1. barium indium aluminum selenide (BaInAlSe4) [P4/nbm]: r2SCAN+rVV10 elastic shear modulus 16 GPa, elastic modulus 41 GPa
2. intermetallic SmHf2Rh3 [P4/mmm]: r2SCAN elastic shear modulus 41 GPa, elastic modulus 112 GPa
3. Ag16Cd7AuSi8O32 [P1]: r2SCAN elastic shear modulus 16 GPa, elastic modulus 45 GPa
4. intermetallic LaZn3In [I4mm]: r2SCAN+rVV10 elastic shear modulus 36 GPa, elastic modulus 93 GPa
5. β-VTeO4: r2SCAN+U elastic shear modulus 30 GPa, elastic modulus 71 GPa
6. strontium silver phosphide (SrAgP) [P63/mmc]: r2SCAN elastic shear modulus 40 GPa, elastic modulus 98 GPa
7. HfMo2 [Fd-3m]: r2SCAN elastic shear modulus 71 GPa, elastic modulus 191 GPa
8. rubidium iridium oxide (Rb2Ir3O8) [R-3m]: r2SCAN elastic shear modulus 32 GPa, elastic modulus 84 GPa
9. MoSBr [F-43m]: r2SCAN elastic shear modulus 37 GPa, elastic modulus 91 GPa
10. NaBaSn [Pnma]: r2SCAN+rVV10 elastic shear modulus 8 GPa, elastic modulus 22 GPa
11. BaCa2(AsO4)2 [R-3]: r2SCAN+rVV10 elastic shear modulus 42 GPa, elastic modulus 110 GPa
12. Sc2Mn3Ir [C2/m]: r2SCAN elastic shear modulus 67 GPa, elastic modulus 166 GPa
13. strontium lanthanum copper selenide (SrLaCuSe3) [Pnma]: r2SCAN elastic shear modulus 30 GPa, elastic modulus 76 GPa
14. magnesium cadmium zinc telluride (MgCd8Zn23Te32) [P-42m]: r2SCAN+rVV10 elastic shear modulus 21 GPa, elastic modulus 54 GPa
15. Ba2BiIrO6 [R-3]: r2SCAN+rVV10 elastic shear modulus 44 GPa, elastic modulus 119 GPa
16. wurtzite-stannite Cu2CdGeS4: r2SCAN elastic shear modulus 30 GPa, elastic modulus 79 GPa